Computed values

the gas-phase ligand exchange Ga(CH3)3 + SiH(CH3)3 → GaH(CH3)2 + Si(CH3)4; PBE0-D3(BJ)//ωB97X-D3(BJ) (remark: not checked against measurements); enthalpy of the singlet transition state relative to the separated reactants at 298 K: 104.7 kJ/mol
amorphous Al2O3 with 7.2 OH per nm², reaction [C4H4N]* + MoCl5 → Cl* + [C4H4N]MoCl4 at a full inhibitor layer of pyrrole (bound by pyrrole + OH* → C4H4N* + H2O; 2.7 per nm²), less one molecule per cell,, 1.11 nm² cell; HSE06-D3(BJ)//r2SCAN+rVV10 (remark: not checked against measurements; one patch of a glass that a learned potential made; the slab has a lower form); ΔE_rxn (separated reactants → separated products): -0.22 eV
elementary step Al(N(CH3)2)2I* → Al(N(CH3)2)2* + I* on the Al termination of θ-CuAl2(001); rev-vdW-DF2 (remark: this method missed its lab check); reaction barrier measured from the adsorbed reactant: 0.67 eV; TS energy vs. gas-phase reactant: -2.18 eV
clean W(110), reaction [C4H7O]* + Hf(OtBu)4 → OtBu* + [C4H7O]Hf(OtBu)3* (Hf(OtBu)4 = tetrakis(tert-butoxo)hafnium) at a full inhibitor layer of butanal (bound by butanal → C4H7O* + ½ H2; 4.0 per nm²), 10 Pa gas pressure, 1.48 nm² cell; transition-state theory on r2SCAN+rVV10 (remark: not checked against measurements; from a constrained structure, not a true saddle; with estimated vibrations); log10(ν / s⁻¹) of the reaction out of the adsorbed state at 250 °C: 9.7; log10 of the first-order rate constant for reaction of the adsorbed species, in s⁻¹, at 250 °C: -32.6
clean CoSi2(111) with the surface stacking sequence Si/Co/Si, intact adsorbed acetone, coverage = 0.91/nm2; r2SCAN on r2SCAN+rVV10 geometries (remark: a bond of the surface opens); post-adsorption work function φ: 4.82 eV
2×1-reconstructed Si(100) slab with both atoms of every dimer singly H-terminated, Co atom (in C5H5Co; bonded to 5 C, and to 3 Si of the surface) of the adsorbed product of the step Si-H* + CoCp2 → Si-Co(C5H5)* + CpH, coverage = 0.85/nm2; r2SCAN ΔSCF on r2SCAN+rVV10 geometries (remark: not checked against measurements; the product may have lower forms; about the mean of a spin-split line; less sure for a transition metal in a compound); core-level Co 2p3/2 binding-energy shift (relative to Co bonded to 7 C in gaseous CoCp(CO)2): -2.71 eV; initial-state part of the Co 2p3/2 shift (relative to Co bonded to 7 C in gaseous CoCp(CO)2): -0.16 eV; final-state (screening) part of the Co 2p3/2 shift (relative to Co bonded to 7 C in gaseous CoCp(CO)2): -2.55 eV
bare Mo(110), reaction Ru(tmm)(CO)3 → Ru(tmm)(CO)2* + CO* (Ru(tmm)(CO)3 = tricarbonyl(trimethylenemethane)ruthenium) at a full inhibitor layer of bis(dimethylamino)dimethylsilane (bound by SiMe2(NMe2)2 → SiC6H17N2* + ½ H2; 2.0 per nm²), 1.54 nm² cell; rev-vdW-DF2//r2SCAN+rVV10 (remark: not checked against measurements; from a constrained structure, not a true saddle; the inhibitors move aside, over an unknown barrier; the top may be a constrained point on the way into the layer); transition-state level, with the zero of energy at the separated reactants: -0.03 eV; transition-state energy difference between the inhibited and uninhibited surfaces (inhibited − uninhibited, each at its best site): 4.73 eV
monoclinic HfO2, Mn_Hf, charge +2, spin 5/2, about C1 symmetry, nucleus: O with 1 Mn at 1.83 Å and 2 Hf at 2.12 to 2.17 Å, 1.83 Å from the atom with the most spin; HSE06; p-projected spin magnetization within the atom's PAW sphere: 0.068 electrons
Ir2P (Fm-3m), DFT-r2SCAN optimised crystal structure; r2SCAN+SOC (remark: the lattice has imaginary phonons at 295 K in one or more functionals); ⟨vF⟩: 10.5 ×10⁵ m/s
GaAs (F-43m) with Se on 6.25% of the As sites (1.4×10²¹ cm⁻³), periodic array of neutral dopants, at the undoped r2SCAN lattice, no spin-orbit coupling; TASK on r2SCAN geometries (remark: not checked against measurements); computed host bandgap before doping: 1.537 eV
bromine loss from adsorbed SiBrCl (SiBrCl* → SiCl* + Br*) on the Si/Ti-terminated C54-TiSi2(131) slab with bulk axes a < b < c; RPBE//rev-vdW-DF2 (remark: further bonds break past the saddle); reaction barrier measured from the adsorbed reactant: 0.00 eV
the aqueous cleavage of the Si-N bond of Si(NH2)2F-NHSiH3 (a cluster model of silicon nitride) by water (helped by acetic acid), 3 further explicit waters, etchant at 1 mol/L, associative path; ωB97M-V/SMD//B3LYP-D4 (remark: this method missed its lab check; in ωB97M-V/SMD it lies below a neighboring minimum, so is no barrier from that side); Gibbs free energy of the second transition state (H transfer) relative to the separated reactants at 25 °C: -4.4 kJ/mol
amorphous oxide with a metal composition of In:Ga:Zn = 1:3:2, O atom (bonded to 2 In and 1 Ga; 2.97 Å from the defect) at interstitial H (charge +1; as a hydroxyl; nearest metals Ga at 2.4 Å, Ga at 2.5 Å, Ga at 2.5 Å, Ga at 2.7 Å and In at 3.2 Å); r2SCAN (remark: such values missed their lab check; a learned potential made the glass); ¹⁷O NMR quadrupolar coupling parameter C_Q: 5.03 MHz; asymmetry parameter η of the electric field gradient tensor: 0.47
orthorhombic antipolar HfO2 (space group No. 61, Pbca) containing indium on 6.25% of its cation sites and charge-balancing oxygen vacancies on 1.56% of its O sites, fully relaxed Hf30In2O63 supercell, one special quasi-random structure; HSE06 on r2SCAN+rVV10 geometries (remark: not checked against measurements); computed bandgap (counting any defect levels): 5.26 eV
the gas-phase dissociation SiMeI3 → SiI3 + CH3; CCSD(T)//ωB97X-D3(BJ) (remark: not checked against measurements); energy required to break the bond at T = 0 K: 3.61 eV
pair of neutral Cs and Hg atoms in vacuum, spin treatment: unrestricted, state: lowest found; scalar-relativistic r2SCAN; net number of unpaired electrons at 0.4 Å: 3; net number of unpaired electrons at 0.45 Å: 1; net number of unpaired electrons at 0.5 Å: 1; net number of unpaired electrons at 0.6 Å: 3; net number of unpaired electrons at 0.7 Å: 3; net number of unpaired electrons at 0.8 Å: 5